| Compound | System | Functional | Remark | Log10 of the uptake rate on Cu(111) over that on HfO2 (250 °C) | Log10 of the uptake rate on Cu(111) over that on HfO2 (350 °C) |
|---|---|---|---|---|---|
| Cu(111) (clean) vs. a-HfO2 (6.7 OH nm⁻²) | initial uptake of HfI4 after the inhibitor 3-hexyne (100 Pa; a layer with a one-molecule gap in each cell wherever it stays), precursor at 10 Pa | transition-state theory on r2SCAN+rVV10 (no better than guessing on published processes) | this method missed its lab check on sticking probabilities; first steps on ideal surfaces, not a film's selectivity; one patch of a glass that a learned potential made; this approach missed its lab check on selectivity; uptake on Cu(111) may be too high; uptake on HfO2 may be too high | 0.0 | 0.0 |